crystal; space group; system; method; remark; result
bare Cu2O(111); -; reacted CF3COOH (split into C2F3O2 (on Cu) and H (on O)), coverage 0.81 per nm²; r2SCAN on r2SCAN+rVV10 geometries; "another termination may be more stable; the surface is metastable, as it has a lower form; includes a rearrangement of the slab; other products may be lower"; adsorbate-induced vacuum level shift relative to the adsorbate-free surface 0.51 eV
amorphous In-Ga-O with In:Ga = 2:1; -; O atom (of those within 4 Å) whose 1s level changes most at an O vacancy holding two H (charge 0); LAK on r2SCAN geometries; "such values missed their lab check; a learned potential made the glass; some sites aren't minima in HSE06; some sites include a lasting rearrangement of the glass"; "site-averaged magnitude of C_Q for ¹⁷O (8 sites) 3.33 MHz; minimum absolute nuclear quadrupole coupling constant C_Q of oxygen-17 among 8 sites 1.58 MHz; ¹⁷O NMR quadrupolar coupling magnitude abs(C_Q), highest of 8 sites 5.25 MHz; ¹⁷O NQCC (C_Q) magnitude scatter (1σ, N = 8 sites) 1.34 MHz"
an O vacancy in amorphous In2O3 (in cells of 150 atoms); -; 16 sampled sites that can trap electrons, Fermi level at the conduction band minimum; HISS; "a learned potential made the glass; not checked against measurements"; percentage of sites favoring the +2 charge state energetically 100 %
α-cristobalite SiO2(101) with 4.9 single silanols per nm²; -; "reaction O-Sn(NMe2)3* + N2H4 → O-Sn(NMe2)2(NHNH2)* + HNMe2 (co-reactant's ligand exchange; following O-H* + Sn(NMe2)4 → O-Sn(NMe2)3* + HNMe2; the grafted Sn is bonded to one O of the surface), 1.63 nm² cell"; rev-vdW-DF2//r2SCAN+rVV10; "r2SCAN+rVV10 missed its lab check on barriers; a barrierless path may exist"; "E_act (adsorbed reactants → TS) 0.05 eV; transition-state energy relative to the separated reactants -0.77 eV; reverse activation barrier Ea,r with respect to the adsorbed products 0.00 eV; overall energy barrier including desorption (largest rise from any state to a subsequent one) 0.74 eV"
CH3C(CH)N(ads) → CH2C(CH)N(ads) + H(ads) on CoSi2(110) with mixed Co/Si termination; -; -; harmonic transition-state theory on r2SCAN+rVV10//rev-vdW-DF2; the same calculation in rev-vdW-DF2 missed its lab check on barriers; "log10 of the forward rate constant in s⁻¹ at 200 °C 3.3; log10 of the forward rate constant in s⁻¹ at 300 °C 4.9; log10 of the forward rate constant in s⁻¹ at 400 °C 6.1; lg(k_rev/s⁻¹) at 300 °C, site-normalised, unit coverages 3.0"
non-crystalline WO3; -; reaction W-O + HBr → W-Br + H-O of one molecule with one W-O bond, for one representative 1.91 Å W–O bond, attacked W coordinated by 5 O, leaving O by 2 W, W–O–W angle 108°; rev-vdW-DF2 on r2SCAN+rVV10 geometries; "the same calculation in r2SCAN+rVV10 missed its lab check on reaction energies; a learned potential made the glass; its cells are open ones, with large voids; the search is unsure in glasses with a metal; the attacked bond doesn't fully break"; ΔE_rxn (vs. free molecule + empty glass, negative = favourable) -0.33 eV
HfSiO4; I41/amd; La on Hf's site next to La on Hf's site, charge -1, spin 1/2, about C2h symmetry, nucleus: O with 1 Si at 1.62 Å, 1 Hf at 2.11 Å and 1 La at 2.45 Å, 2.98 Å from the atom with the most spin, mean of 4 alike; hybrid DFT (HSE06); -; "isotropic part of the ¹⁷O hyperfine tensor -0.89 MHz; A_dip(¹⁷O) (A∥ = A_iso + 2A_dip) -1.99 MHz; ¹⁷O CQ -3.79 MHz; η 0.05; net unpaired spin inside the atomic Voronoi polyhedron 0.010 electrons; integrated p spin density inside the atomic PAW sphere 0.009 electrons"
bare monoclinic HfO2(-111); -; "band of the Hf-F stretch of F bonded to Hf and Mo (mixed with the Hf-F stretch of F bonded to two Hf; the 3rd highest in wavenumber of 3 such; one mode per cell) at the reacting site after the step MoF6 → MoF5* + F*, 1.3 nm² cell"; r2SCAN+rVV10; "other bonds also changed, which the equation doesn't show; the product may have lower forms"; "mean length of the bonds involved in the stretch 2.081 angstrom; Cartesian IFC between the bonded atoms in the bond direction 8.1 eV/Å²"
non-crystalline Na2Si2O5; -; one H2O molecule, at one cell's bottleneck, in a ring of 1 Na, 6 Si and 7 O atoms, centred 1.18 Å from the nearest atom of the undisturbed glass, closest contact H to O 1.43 Å; r2SCAN on r2SCAN+rVV10 geometries; "not checked against measurements; a learned potential made the glass; bonds of the glass change; for the intact gas, which may also react with the glass; one of the path's saddles is unconfirmed, so the barrier may be too low; a lower path may be missing"; "permeation energy barrier ΔE_perm (top of the easiest pathway through the glass, with the free gas as zero) 0.34 eV; diffusion energy barrier ΔE_diff (top of the easiest pathway through the glass, with the lowest-energy site as zero) 1.54 eV"
theta-Al2O3; C2/m; (Mg_{Al} + Ga_{Al}) complex, charge +1, spin 1, on the Al site with 4 O at a mean 1.77 Å and the Al site with 6 O at a mean 1.93 Å, about C1 symmetry, nucleus: Al with 4 O at 1.73 to 1.83 Å, 1.83 Å from the atom with the most spin; r2SCAN on HSE06 geometries; the isotropic part lacks core polarization; "²⁷Al Fermi contact coupling A_iso -10.1 MHz; ²⁷Al anisotropic hyperfine constant b (A∥ = a + 2b) 0.38 MHz"
hydrogenated amorphous silicon, with 10% H (modelled as H12Si108); -; reaction Si-Si + HCl → Si-Cl + H-Si of one molecule with one Si-Si bond, at one 2.33 Å bond picked for a low transition state, with the attacked Si bonded to 4 Si, and the leaving Si to 4 Si at angles of 89°, 111° and 134° to the bond; r2SCAN on r2SCAN+rVV10 geometries; "the same calculation in r2SCAN+rVV10 missed its lab check on reaction energies; a learned potential made the glass; some cells of the glass have a lower form"; ΔE_rxn (vs. free molecule + empty glass, negative = favourable) 0.05 eV
H/Si0.5Ge0.5(100)-(2×1) with 1 H on every dimer atom; -; reaction Si-H* + InMe3 → Si-InMe2* + CH4 (ligand exchange on a hydrogen-ended surface), 1.22 nm² surface cell; transition-state theory on HSE06-D3(BJ)//r2SCAN+rVV10; "not checked against measurements; one random arrangement of the alloy"; "log₁₀ of the first-order rate constant for reaction from the adsorbed state, in s⁻¹, at 300 °C 3.2; log₁₀ of the first-order rate constant for reaction from the adsorbed state, in s⁻¹, at 400 °C 4.6"
4H-SiC; P63mc; (C_{i} + Ti_{Si}) complex, energetically preferred configuration in each charge state; DFT (r2SCAN); not checked against measurements; "algebraically smallest eigenvalue of Pij, the elastic dipole tensor, in the +2 charge state with EF at the valence-band edge (positive if the crystal expands) 0.3 eV; median eigenvalue of Pij for q = +2 and EF = Ev (positive = lattice expansion) 27.9 eV; largest principal value of the elastic dipole tensor in charge state +2 with the Fermi level at the VBM (positive for lattice expansion) 35.2 eV"
the gas-phase oxidative addition Co(CO)3 + CH4 → CoH(CH3)(CO)3; -; -; ωB97X-D3(BJ); -; "Hirshfeld atomic charge on cobalt in reactant 1 0.06 e; C–H interatomic distance for the bond undergoing reaction in the second reactant 1.10 angstrom; Mayer bond order of the second reactant's reacting carbon–hydrogen bond 1.00; q_Hirshfeld(C) in reactant 2 -0.17 e"
bare, unpassivated (10-10) AlN; -; "C atom (in C2H6N; bonded to 3 H and N; C-N 1.43 Å) of reacted ZrCp(NMe2)3 (split into C9H17N2Zr (on Al and N) and C2H6N (on Al)), at a coverage of 0.59/nm²"; PBEsol ΔSCF on r2SCAN+rVV10 geometries; "its lab check passed, but had no case like this; other products may be lower"; C 1s core ionization energy (relative to the vacuum level of the surface with no adsorbate, calibrated using one experimental peak) 290.53 eV
NbAl3; I4/mmm; D022 structure, in tension along [101], other stresses relaxed; RPBE; -; "true stress at 15% tensile strain 19.2 GPa; true stress at 16.5% tensile strain 19.3 GPa; true stress at 17.5% tensile strain 19.2 GPa; true stress at 18.8% tensile strain 18.8 GPa; true stress at 20% tensile strain 18.3 GPa"